Simulation summary

According to HSE06, CaLaIr₄As₄ (No. 123) (+3% biaxial strain in the (001) plane) has a calculated band gap of 0.00 eV.
At the PET-OMat-S (machine-learned potential) level, ZrVCu₂Ga₄ (No. 99) (-1.5% uniaxial strain along [100]) shows an elastic strain energy of 0.925 meV atom⁻¹ and an applied uniaxial stress (σ > 0 for tension) of -1.272 GPa.
According to vdW-DF2, PSeCl (No. 11) has an average volume per atom of 25.7 Å³/atom.
According to r²SCAN+D3(BJ), 1T-TiS₂ (No. 164) has an elastic constant C44 of 15.54 GPa and an isotropic Poisson ratio (VRH) of 0.207.
According to PBEsol, SrNiS₃ (No. 194) has an electronic density of states near the Fermi level (within about 0.2 eV) of 0.526 states/eV per atom.
According to HSE06, Mg2Pb2S3Se (Cmm2) has a calculated band gap of 1.40 eV.
At the LDA level, Ru₄IrCo (No. 156) (-2.4% uniaxial strain along [11-20], other dimensions held) shows a net spin moment of 0.17 μ_B/atom.
According to r2SCAN, Cr₃Al₂B₂ (No. 65) (+2% biaxial strain in the (001) plane) (remark: not the ground state) has a length of lattice vector a of 2.992 Å, a unit-cell parameter b of 17.46 Å, a unit cell dimension c of 2.921 Å, a density ρ of 5.040 g/cm3, a mean nearest-neighbor separation of 2.163 Å and a minimum first-shell distance around Al of 2.290 Å.